Q: What does r²SCAN+rVV10 give for cubic Ba2MgWO6(100) deposited on monoclinic Al2O3(100)?
A: The work of separation is 1.92 J/m², the shortest distance across is 1.96 Å and the interface dipole is -0.863 eV.

Q: What does r²SCAN+rVV10 with HSE06 band edges give for hexagonal LaCu2(10-11) on top of orthorhombic AlGaN2(010) [wurtzite (10-10)] (remark: this method failed a lab check: a barrier's change between two metals on one substrate)?
A: The electron barrier is 2.17 eV and the hole barrier is 2.22 eV.

Q: What does r²SCAN+rVV10 give for orthorhombic Sr2Ta2O7(010) deposited on rock-salt MgO(100)?
A: The work of separation is 0.884 J/m², the shortest distance across is 2.12 Å and the interface dipole is -0.172 eV.

Q: What does r²SCAN+rVV10 with HSE06 band edges give for Fm-3m RbF(100) on P-421m BaTe3(100), fit 2?
A: The valence offset (film less substrate) is -1.96 eV and the conduction offset (film less substrate) is 4.39 eV.

Task: estimate the r²SCAN+rVV10 with HSE06 band edges result for hexagonal La(0001) on top of fluorite CaF2(111) (remark: this method failed a lab check: a barrier's change between two metals on one substrate).
Answer: electron barrier 1.76 eV and hole barrier 7.73 eV

Q: What does r²SCAN+rVV10 with HSE06 band edges give for the monoclinic YTaO4(001)/tetragonal LuPO4(110) heterointerface?
A: The valence offset (film less substrate) is 0.735 eV and the conduction offset (film less substrate) is -1.92 eV.

Task: estimate the r²SCAN+rVV10 result for fcc Al(111) deposited on cubic ZnS(111)A, coincidence cell 2 (remark: this method failed a lab check: work of separation).
Answer: work of separation 1.04 J/m²

Q: What does r²SCAN give for a (10-10)-oriented surface of β-tridymite silica (space group P63/mmc)?
A: The surface energy is 1.81 J/m2.
In the lab, SiO2 (quartz, P3121) shows a surface energy of 1.03 J/m² (single crystal, (10-10) face, fracture surface energy).

Q: What does r²SCAN+rVV10 give for cubic KMgF3(100) deposited on cubic SrMnO3(100)?
A: The work of separation is 1.81 J/m², the shortest distance across is 2.00 Å and the interface dipole is -3.13 eV.

Q: What does r²SCAN+rVV10 give for Zn2GaTaN4 (space group Pmn21) (partner: Ag(001), face: (1 2 0))?
A: The work of adhesion to Ag(001) by r2SCAN+rVV10 is 0.81 J/m², the wetting ratio with Ag(001) by r2SCAN+rVV10 is 0.32 and the energy of the interface with Ag(001) by r2SCAN+rVV10 is 1.96 J/m².

Task: estimate the r²SCAN+rVV10 result for hexagonal MoTe2(0001) deposited on orthorhombic PbBr2(001).
Answer: work of separation 0.255 J/m², shortest distance across 3.58 Å and interface dipole -0.00829 eV

Q: What does r²SCAN+rVV10 give for cubic ErSb(100) deposited on cubic SrSe(100) (remark: this method failed a lab check: work of separation)?
A: The work of separation is 1.17 J/m².

Q: What does r²SCAN give for the (110) surface of Lu2Nb4Ga3C3 (space group Cmcm)?
A: The surface energy is 2.14 J/m2.

Q: What does r²SCAN give for hexagonal WO3 (space group P6/mmm)?
A: The energy of formation is -2.27 eV/atom.
As measured, WO3 (P21/c) has a formation enthalpy of -201.45 kcal/mol (298 K, yellow form).

Task: estimate the r²SCAN+rVV10 result for cubic RhSi(100) deposited on monoclinic ZrO2(11-1) (remark: this method failed a lab check: work of separation).
Answer: work of separation 1.16 J/m²

Task: estimate the r²SCAN+rVV10 result for hexagonal Hf(0001) deposited on tetragonal BaSrTi2O6(100) [perovskite (110)] (remark: this method failed a lab check: work of separation).
Answer: work of separation 2.75 J/m²

Task: estimate the r²SCAN+rVV10 result for orthorhombic Co2Si(101) deposited on zinc-blende AlSb(111)A, coincidence cell 3 (remark: this method failed a lab check: work of separation).
Answer: work of separation 2.54 J/m²

Task: estimate the r²SCAN result for the (110) surface of Er2RuIr (space group Fm-3m).
Answer: surface energy 1.88 J/m2

Q: What does r²SCAN+rVV10 with HSE06 band edges give for the orthorhombic SrHfO3(001)/orthorhombic PbZrO3(100) heterointerface, coincidence cell 3?
A: The valence offset (film less substrate) is -1.44 eV and the conduction offset (film less substrate) is 0.770 eV.

Task: estimate the r²SCAN result for Zr3P (space group P42/n).
Answer: energy of formation -0.94 eV/atom

Q: What does a dielectric-dependent hybrid + spin-orbit coupling give for KTaO3/CaSnO3 on GdScO3(001)?
A: The hole barrier from the first layer into the second is 0.566 eV, the calculated first layer's gap is 3.80 eV and the calculated second layer's gap is 4.93 eV.

Q: What does r²SCAN+rVV10 give for F-43m GaSb(110) on Pnma LaYO3(001)?
A: The work of separation is 1.40 J/m² and the shortest distance across is 1.92 Å.

Q: What does r²SCAN+rVV10 give for fcc Pt(111) deposited on wolframite NiWO4(120)?
A: The shortest distance across is 2.16 Å and the interface dipole is 0.261 eV.

Q: What does r²SCAN+rVV10 with HSE06 band edges give for Pm-3m Ti3InN(111) on P63mc AlN(10-10) (remark: this method failed a lab check: a barrier's change between two metals on one substrate)?
A: The electron barrier is 2.33 eV and the hole barrier is 3.31 eV.